Computed values

At the SevenNet-0 (machine-learned potential) level, neutral interstitial Ag in Sr<sub>5</sub>Ag<sub>3</sub> (Fmmm, No. 69) (32-atom host supercell, Sr-rich regime) shows a formation energy of 0.82 eV.
According to r2SCAN+D3(BJ), a neutral S-on-Ag antisite in CsMgAgS2 (Cmme) (30-atom cell, from the pure elements) (remark: doubtful: it includes the strain energy of another functional's geometry) has a formation energy of 1.21 eV.
According to r2SCAN+D4, a neutral vacancy on the In sublattice in InAl<sub>3</sub>AsSb<sub>3</sub> (Pm, No. 6) (32-atom supercell, elemental reference states) (remark: doubtful) has a formation energy of 2.53 eV.
According to PBEsol, a neutral Ag vacancy in YAgSnTe3 (P21/m) (24-atom cell, from the pure elements) has a formation energy of 0.78 eV.
According to vdW-DF-cx, a neutral vacancy on the C sublattice (site 1 of 3) in monoclinic V<sub>6</sub>C<sub>5</sub> (C2/m, No. 12) (33-atom host supercell, C-rich regime) (remark: doubtful: it includes the strain energy of another functional's geometry) has a formation energy of 1.70 eV.
At the optB88-vdW level, a neutral vacancy on the Cu sublattice in NiCu<sub>2</sub>Al<sub>4</sub> (I4/mmm, No. 139) (28-atom supercell, elemental reference states) (remark: doubtful: it includes the strain energy of another functional's geometry) shows a formation energy of 0.09 eV.
At the HSE06 level, neutral interstitial Na in Na<sub>2</sub>SnF<sub>6</sub> (P4<sub>2</sub>/mnm, No. 136) (36-atom supercell, elemental reference states) (remark: doubtful: it includes the strain energy of another functional's geometry) shows a formation energy of 0.51 eV.
At the PET-OMat-S (machine-learned potential) level, a neutral vacancy on the Cu sublattice in a sheet of CuAlTe<sub>2</sub> (36-atom supercell, elemental reference states) shows a formation energy of 0.10 eV.
According to r²SCAN, a neutral vacancy on the Cu sublattice in Cu<sub>6</sub>BiO<sub>8</sub> (Fm-3m, No. 225) (30-atom supercell, elemental reference states) has a formation energy of 1.41 eV.
At the PBEsol level, a neutral vacancy on the Pd sublattice in BaIr<sub>2</sub>PdGa<sub>4</sub> (R-3m, No. 166) (32-atom supercell, elemental reference states) (remark: doubtful) shows a formation energy of 0.99 eV.
At the r²SCAN level, a neutral Zn interstitial in MgZn5S5Se (R3m) (36-atom cell, from the pure elements) shows a formation energy of 2.83 eV.
According to HSE06, a neutral vacancy on the Ti sublattice (site 2 of 2) in Ti<sub>6</sub>CuAl (P-6m2, No. 187) (24-atom supercell, elemental reference states) (remark: doubtful: it includes the strain energy of another functional's geometry) has a formation energy of 1.79 eV.
According to AM05, a neutral vacancy on the Si sublattice (next to 1 Ge and 3 Sn) in SnGeSi<sub>3</sub> (C2/m, No. 12) (30-atom supercell, elemental reference states) (remark: doubtful: it includes the strain energy of another functional's geometry) has a formation energy of 0.91 eV.
According to r²SCAN, a neutral vacancy on the O sublattice (2-fold site) in K<sub>2</sub>BaMo<sub>2</sub>O<sub>8</sub> (R-3m, No. 166) (26-atom supercell, elemental reference states) has a formation energy of 5.14 eV.
According to r²SCAN, a neutral vacancy on the Fe sublattice (next to 4 Co and 10 Fe) in Fe<sub>9</sub>Co<sub>2</sub>Pt (P4/mmm, No. 123) (24-atom supercell, elemental reference states) has a formation energy of 2.71 eV.
At the PBEsol level, neutral Pt on the Ba site in Ba<sub>2</sub>CaPt<sub>7</sub>B<sub>2</sub> (C2/m, No. 12) (36-atom supercell, elemental reference states) shows a formation energy of 3.10 eV.
At the HSE06 level, a neutral vacancy on the O sublattice (site 2 of 4) in ZnV<sub>2</sub>O<sub>4</sub> (R3m, No. 160) (28-atom supercell, elemental reference states) (remark: doubtful: it includes the strain energy of another functional's geometry) shows a formation energy of 5.71 eV.
According to PBEsol, neutral interstitial S in HgZn<sub>5</sub>S<sub>6</sub> (P3m1, No. 156) (48-atom supercell, elemental reference states) has a formation energy of 1.61 eV.
At the HSE06 level, a neutral F vacancy (11-fold site) in Pb4F7I (Cmcm) (24-atom cell, from the pure elements) (remark: doubtful: it includes the strain energy of another functional's geometry) shows a formation energy of 4.97 eV.
At the PBEsol level, a neutral Nb vacancy (4-fold site) in Nb5Ga2Sb (I4/mcm) (32-atom cell, from the pure elements) shows a formation energy of 2.82 eV.
According to r2SCAN+D3(BJ)-ATM, a neutral vacancy on the N sublattice (site 1 of 3) in Ti<sub>7</sub>CN<sub>6</sub> (C2/m, No. 12) (42-atom supercell, elemental reference states) has a formation energy of 3.20 eV.
According to r²SCAN, a neutral vacancy on the Si sublattice in SrAlSiN<sub>3</sub> (P2<sub>1</sub>, No. 4) (48-atom supercell, elemental reference states) has a formation energy of 11.02 eV.
According to r2SCAN+rVV10, neutral Ni on the Cu site in TiNi<sub>2</sub>Cu (P4/mmm, No. 123) (32-atom supercell, elemental reference states) has a formation energy of -0.03 eV.
At the PET-OMat-S (machine-learned potential) level, a neutral H interstitial in HfRh<sub>2</sub>Zn (Fm-3m, No. 225) (32-atom supercell, elemental reference states) shows a formation energy of 0.47 eV.
According to LDA, neutral Sb on the Ga site (site 4 of 6) in Ga<sub>6</sub>AlSb<sub>7</sub> (Cm, No. 8) (42-atom supercell, elemental reference states) (remark: doubtful: it includes the strain energy of another functional's geometry) has a formation energy of 1.63 eV.
At the LDA level, neutral Mg on the Zr site in Mg<sub>2</sub>ZrO<sub>4</sub> (Fd-3m, No. 227) (28-atom supercell, elemental reference states) (remark: doubtful: it includes the strain energy of another functional's geometry) shows a formation energy of 7.75 eV.
According to PBEsol, a neutral vacancy on the In sublattice (6-fold site) in CaMg<sub>6</sub>In<sub>4</sub> (P-6m2, No. 187) (33-atom supercell, elemental reference states) has a formation energy of 0.85 eV.
At the r2SCAN+rVV10 level, neutral B on the Co site in MgScCo<sub>4</sub>B<sub>4</sub> (P4/mmm, No. 123) (40-atom supercell, elemental reference states) shows a formation energy of 1.52 eV.
At the optPBE-vdW level, a neutral S-on-Cr antisite in Cr4NiGaS8 (F-43m) (28-atom cell, from the pure elements) (remark: doubtful: it includes the strain energy of another functional's geometry) shows a formation energy of 3.52 eV.
At the LDA level, a neutral vacancy on the O sublattice in Mg<sub>2</sub>SiO<sub>4</sub> (I-42d, No. 122) (56-atom supercell, elemental reference states) (remark: doubtful: it includes the strain energy of another functional's geometry) shows a formation energy of 6.62 eV.
According to LDA, a neutral Y vacancy in YCu3O4 (Pm-3n) (32-atom cell, from the pure elements) (remark: doubtful: it includes the strain energy of another functional's geometry) has a formation energy of 8.34 eV.
At the MS0 level, neutral interstitial Cl in PbCl<sub>2</sub> (Fm-3m, No. 225) (24-atom host supercell, Pb-rich regime) (remark: doubtful: it includes the strain energy of another functional's geometry) shows a formation energy of 2.63 eV.